PrSi (space group Pnma) was studied in r²SCAN, where its volume equals 24.8 Å³ per atom. The (20-21) surface of beta-Na2S2 (space group P63/mmc) was studied in r2SCAN+rVV10 (remark: may be polar), where its specific surface energy equals 0.52 J/m^2. Within HSE06, orthorhombic CuGeAsSe (space group Pca2_1) is found to have a calculated bandgap of 0.70 eV. GaAlSb2 (space group P-4m2) was studied in r²SCAN, where its shear modulus of elasticity equals 33 GPa and its elastic modulus (E) equals 83 GPa. Within r2SCAN+U, MgMo2O4 (space group Fd-3m) is found to have an E_form of -2.25 eV/atom. rhombohedral Cu2Mn3TiS8 (space group R-3m) was studied in PBEsol+DMFT at 600 K with a fixed double counting, paramagnetic, where its gap in the paramagnetic DMFT spectral function equals 0.0 eV, its largest equal-time local moment ⟨m_z²⟩^(1/2) from dynamical mean-field theory (DMFT) equals 3.68 Bohr magnetons and its long-time local moment from DMFT equals 3.49 Bohr magnetons. Within r²SCAN, tetragonal Fe5Sn7 (space group I4mm) is found to have a B0 of 65 GPa. Within r²SCAN, tetragonal Ti5TaOs4(001) surface (space group P4/mmm) is found to have a specific surface energy of 2.48 J/m^2. tetragonal Hf3GeO8 (space group I-42m) was studied in r²SCAN, where its volume equals 10.8 Å³ per atom. Pb3Ti2O7 (space group I4/mmm) was studied in an optimally tuned hybrid (PBE-based, with a spin-orbit correction), where its calculated difference between the minimum direct gap and the fundamental gap with the optimally tuned hybrid functional equals 0.27 eV. Within r2SCAN+DMFT at 600 K with a fixed double counting, Fe3AlC (space group R-3m) (double counting: fixed, kelvin: 600) is found to have a DMFT magnetic-ion character of the band-edge states (lesser of the two edge values, 0 if there is no gap or a broad band defines it) of 0.00 %. orthorhombic Ti3CuGa2(100) surface (space group Cmmm) was studied in r²SCAN, where its specific surface energy equals 1.75 J/m^2. Within the relaxation of a second structure type (r2SCAN), antifluorite lithium sulfide is found to have a change in DFT band gap on going to the rutile structure of -0.71 eV and a volumetric change ΔV/V on conversion to the rutile-type polymorph of 18.0 %. Within r²SCAN, trigonal CaMg2P2 (space group P-3m1) is found to have a density ρ of 2.32 g/cm^3, an energy above the lowest-energy combination of other phases of -109 meV per atom and a cohesive energy of 3.60 eV/atom. Within r²SCAN, orthorhombic Ba2InGaO5 (space group Imma) is found to have a volume of 15.7 Å³ per atom. Within r2SCAN+rVV10, tetragonal MgInAlTe4 (space group I-4) is found to have a shear modulus of elasticity of 16 GPa and an elastic modulus (E) of 41 GPa. hexagonal Er5Ge3N(10-12) surface (space group P6_3/mcm) was studied in r2SCAN+rVV10, where its WF equals 3.00 eV. orthorhombic YIrSi (space group Pnma) was studied in r²SCAN, where its net spin moment equals 0.00 μ_B/atom. orthorhombic Cu3VO6 (space group Cmc2_1) was studied in r2SCAN+U (remark: not an altermagnet), where its current spin polarization along the optimal direction equals 0.00 %, its largest altermagnetic splitting between spin-up and spin-down bands equals 0.00 eV and its mean altermagnetic spin-splitting energy ⟨ΔE⟩ equals 0.000 eV. Within PBEsol+DMFT at 600 K with a fixed double counting, cubic FeCo7 (space group Fm-3m) is found to have a DMFT magnetic-ion character of the band-edge states (lesser of the two edge values, 0 if there is no gap or a broad band defines it) of 0.00 %. germanium disulfide-II(100) surface was studied in r2SCAN+rVV10, where its specific surface energy equals 0.69 J/m^2. triclinic Na2H4Te2O7 (space group P-1) was studied in HSE06, where its calculated bandgap equals 5.01 eV. Within r²SCAN, rhombohedral Zr2FeCo3(10-11) surface (space group R-3m) is found to have a specific surface energy of 2.40 J/m^2. Be3Al2Si6O18 beryl(11-20) surface was studied in r²SCAN (remark: perhaps lowered by a distortion), where its specific surface energy equals 1.76 J/m^2.